According to PBEsol, ordered Al0.25In0.75Te [Pm-3m] has an atomic volume of 28.0 A^3/atom.